| Formula | Case | Functional | Remark | Initial-state O 1s binding-energy shift (relative to its element's mean in the defect-free film) [eV] | Initial-state O 1s binding-energy shift (relative to the same atom without the defect) [eV] |
|---|---|---|---|---|---|
| InGaZnO₄ in the amorphous state | O atom (bonded to 3 Ga and 1 Zn; 2.77 Å from the defect) at an O vacancy (charge 0; the missing O was bonded to 1 In, 2 Ga and 1 Zn; nearest metals In at 1.6 Å, Zn at 2.0 Å, Ga at 2.3 Å, Ga at 2.5 Å and Ga at 2.8 Å) | DFT (r2SCAN) | not checked against measurements; a learned potential made the glass; with the core hole its sign may differ | 0.26 | 0.09 |